Calculated properties

DFT-r2SCAN gives a neutral Ga vacancy in BaSrPd2Ga2 (P-3m1) (24-atom cell, from the pure elements) an E_form of 1.14 eV.
MACE-MPA-0 (machine-learned potential) gives a neutral O interstitial in Al7As5Sb2 (I-4m2) (28-atom cell, from the pure elements) an E_form of -2.44 eV.
PET-OMat-S (machine-learned potential) predicts that a neutral missing Sb atom (site 2 of 2) in Al₆PAs₃Sb₂ (Pm, No. 6) (24-atom supercell, elemental reference states) has an E_form of 3.01 eV.
DFT-HSE06 predicts that a neutral He interstitial in Sr3Si5 (P31m) (24-atom cell, from the pure elements) (remark: doubtful: it includes the strain energy of another functional's geometry) has an E_form of 0.42 eV.
MACE-MPA-0 (machine-learned potential) gives a neutral missing Ge atom (site 2 of 4) in ordered Sn₀.₀₆₂₅Si₀.₄₃₇₅Ge₀.₅ (P3m1, No. 156) (32-atom supercell, elemental reference states) an E_form of 2.73 eV.
DFT-r2SCAN gives a neutral As vacancy in TlAsSe3 (P21) (40-atom cell, from the pure elements) an E_form of 1.19 eV.
MACE-MPA-0 (machine-learned potential) gives a neutral Mg antisite on the Zn site in ordered Mg₀.₂₅Cd₀.₂₅Zn₀.₅O (I4̄2m, No. 121) (32-atom supercell, elemental reference states) an E_form of -2.37 eV.
DFT-HSE06 predicts that a neutral missing Se atom (site 4 of 4) in ordered Sn₀.₂Ge₀.₈S₀.₂Se₀.₈ (Cm, No. 8) (30-atom supercell, elemental reference states) (remark: doubtful: it includes the strain energy of another functional's geometry) has an E_form of 1.57 eV.
MACE-MPA-0 (machine-learned potential) gives a neutral Co interstitial in Na₅Co₂S₄Br (I4mm, No. 107) (36-atom supercell, elemental reference states) an E_form of 1.48 eV.
DFT-HSE06 gives a neutral Sb vacancy in K2ScSbTe4 (P2/m) (32-atom cell, from the pure elements) (remark: doubtful: it includes the strain energy of another functional's geometry) an E_form of 3.10 eV.
DFT-HSE06 gives a neutral O vacancy (site 5 of 6) in MgCdZn4O6 (Pm) (24-atom cell, from the pure elements) an E_form of 4.49 eV.
DFT-r2SCAN predicts that neutral interstitial H in VPt₄Ni₃ (I4/mmm, No. 139) (32-atom supercell, elemental reference states) (remark: doubtful) has an E_form of 0.34 eV.